{"formula": "ordered ZrS1.5Te0.5", "sg": "R-3m, no. 166", "xc": "LDA", "remark": "doubtful: it includes the strain energy of another functional's geometry", "formation energy from the elements [eV per atom]": -1.48}